Calculated properties

## LiLaVAs₂ in Pmmm, No. 47, biaxial ε∥ = +1.2%, (100) plane
PET-OMat-S (machine-learned potential) results
volume per atom: 20 Å³ per atom

## P2Se5 in Fdd2, +2.4% biaxial strain in the (100) plane
PBE+rVV10L results
electron effective mass m*: 0.55 mₑ

## Y2Sc2InN5 in I4/mmm, +1% biaxial strain in the (001) plane, other dimensions held
SevenNet-l3i5 (machine-learned potential) results
E(ε) − E(0): 3.100 meV per atom
average in-plane stress (σxx + σyy)/2 (tensile > 0): 3.638 GPa

## Sc₃LuN in Pm3̄m, No. 221
DFT (PBEsol) results
ρ: 5.688 g/cm^3
average nearest-neighbor distance: 2.467 Å
a-axis lattice constant: 4.556 Å
⟨dNN⟩ (Lu site, 12-fold coordination): 3.221 Å

## BaTi₃O₆ in P4/mmm, No. 123
DFT (r2SCAN) results
electronic DOS in a window of about ±0.2 eV centered on the Fermi energy: 0.267 states/eV per atom
spin polarisation near the Fermi level: 56.78 %
largest on-site spin moment: 1.646 Bohr magnetons

## ScInGa₂O₆ in P3̄m1, No. 164, biaxial ε∥ = -1%, (0001) plane
hybrid DFT (HSE06) results
calculated Eg^dir: 4.044 eV

## NbReSe₂Te₂ in P6̄m2, No. 187, pressurized to 3 GPa
PBE+D3(BJ) results
volume per atom: 21 Å³ per atom

## zirconium diselenide in Fm3̄m, No. 225
DFT (LDA) results
remark: doubtful: it includes the strain energy of another functional's geometry
ΔE relative to P21/c: 235.7 meV per atom

## Ca₃SbN in Pm3̄m, No. 221, uniaxial strain ∥ [110]: -2%
HSE06@PBE results
calculated bandgap: 1.2 eV

## TiWCo₄ in R3̄m, No. 166
DFT (PBEsol) results
volume per atom: 12 Å³ per atom

## Al₄P₂AsSb in Pmm2, No. 25, uniaxial strain ∥ [001]: +3%
DFT (PBE) results
calculated Eg^dir: 0.703 eV

## MgZnGe2O6 in R3
DFT (LDA) results
direction-averaged hole mass mh (harmonic mean): 2.148 mₑ